[rev-vdW-DF2] reaction Zr(cyclo[C(CH3)CHCCHCH])(CH3O)(MeCp)(CH3)* → Zr(CH3O)(MeCp)(CH3)* + cyclo[C(CH3)CHCCHCH]* on Al-terminated D023-ZrAl3(110): Zr-C bond length in the transition state (breaking bond) = 3.14 Å, TS imaginary mode frequency with a frozen slab (absolute value) = 84 1/cm, net Bader charge of the adsorbate at the transition state = -1.79 e, ZPE correction to E_a,fwd = -0.09 eV